First-principles data

hybrid DFT (HSE06) gives RuRhZnSn [F-43m, No. 216] a lowest zone-centre optic mode frequency (negative when imaginary) of 187.2 1/cm.
PET-OMAD-S (machine-learned potential) predicts that Hg2Zn3S2Te3 [R3m, No. 160] (remark: without LO-TO splitting) has a highest-frequency Γ mode without LO–TO splitting of 306 1/cm.
DFT (r2SCAN) predicts that Mg2HgZn2Se5 [I-4m2] (at 1.5 GPa) (remark: without LO-TO splitting) has a highest-frequency Γ mode without LO–TO splitting of 344 1/cm.
WC predicts that VCr3W2 [Amm2, No. 38] (remark: doubtful: it includes the strain energy of another functional's geometry) has a ΔH_mix relative to V2W (I4/mmm) and Cr2W (I4/mmm) of -42.93 meV per atom.
hybrid DFT (HSE06) predicts that In4GaAlP2As4 [P1, No. 1] has a density of 4.976 g/cc, an average distance from each atom to its closest neighbor of 2.481 Å, an a-axis lattice constant of 7.196 Å, a b lattice parameter of 7.197 Å, a length of lattice vector c of 7.974 Å and an average distance between Ga and its 4 nearest neighbours of 2.446 Å.
r2SCAN+SOC gives ScPdAg [Cmcm] a calculated E_gap of 0.00 eV.
DFT (r2SCAN) gives ordered Si0.5Ge0.5 [P6_3mc, No. 186] ((10-10)-plane biaxial strain: +1%) a strain energy per atom of 2.612 meV per atom and an average in-plane stress (σxx + σyy)/2 (tensile > 0) of 1.936 GPa.
PET-MAD-S 1.6 (machine-learned potential) gives ZrNb2Pd3Zn6 [Imm2, No. 44] a cell volume per atom of 15.4 Å^3/atom.
WC gives La3In2 [Immm, No. 71] ((010)-plane biaxial strain: -3.6%) an electronic density of states near the Fermi level (within about 0.2 eV) of 0.928 states/eV per atom.
DFT (r2SCAN) predicts that Cu2AuIn [P4/mmm, No. 123] has a formation energy per atom of -0.06 eV/atom.
r2SCANh predicts that SrBaNI [P6_3mc, No. 186] has a calculated E_gap of 2.55 eV.
DFT (r2SCAN) gives Co4AlIn2Ge [Pmmm] an electronic density of states near the Fermi level (within about 0.4 eV) of 0.506 states/eV per atom, a near-EF spin polarization of -11.58 % and a max. atomic spin moment ms of 0.909 Bohr magnetons.